First-principles data

Task: estimate the r²SCAN result for a 2D form of monoclinic MgV2Cl6 (#12) (1 ML) (remark: not the ground state; doubtful: it includes the strain energy of another functional's geometry).
Answer: E_f -1.85 eV per atom

Q: What does OFR2 give for orthorhombic Zn3SSeTe (#44) (remark: doubtful: it includes the strain energy of another functional's geometry)?
A: The E_f is -0.67 eV per atom.

Task: estimate the r2SCAN+D3(BJ) result for trigonal ScSiTe3 (#162).
Answer: E_f -0.81 eV per atom

Q: What does PET-OMat-S (machine-learned potential) give for hexagonal BaCaNi4Ge2 (#187)?
A: The E_f is -0.40 eV per atom.

Q: What does PBEsol+D3(BJ) give for tetragonal BaSr3S4 (#123) (remark: doubtful: it includes the strain energy of another functional's geometry)?
A: The E_f is -2.46 eV per atom.

Q: What does LDA give for monoclinic SnSTe (#14) (remark: doubtful: it includes the strain energy of another functional's geometry)?
A: The E_f is -0.17 eV per atom.

Q: What does GGA-PBEsol give for TaNbWMo (F-43m)?
A: The E_f is -0.12 eV per atom.

Task: estimate the GGA-PBEsol result for monoclinic Pb2Sn2SeTe2S (#6).
Answer: E_f -0.39 eV per atom

Q: What does BEEF-vdW give for monoclinic La4Ag2As4SO (#8) (remark: doubtful: it includes the strain energy of another functional's geometry)?
A: The E_f is -1.43 eV per atom.

Q: What does r²SCAN give for monoclinic Si8Se3S (#8) (remark: doubtful: it includes the strain energy of another functional's geometry)?
A: The E_f is -0.22 eV per atom.

Task: estimate the r²SCAN result for cubic Ca4H7F (#215).
Answer: E_f -1.10 eV per atom

Task: estimate the PET-OMAD-S (machine-learned potential) result for ScHf2N3 (P-3m1).
Answer: E_f -2.05 eV per atom

Task: estimate the MS1 result for tetragonal Nb8Ir (#139) (remark: doubtful: it includes the strain energy of another functional's geometry).
Answer: E_f -0.20 eV per atom

Task: estimate the LDA result for orthorhombic Cs2CuAgO2 (#69).
Answer: E_f -0.99 eV per atom

Q: What does GGA-PBEsol give for trigonal Ti2NbAl3 (#164)?
A: The E_f is -0.28 eV per atom.

Q: What does GGA-PBEsol give for monoclinic VFe2S4 (#8)?
A: The E_f is -0.77 eV per atom.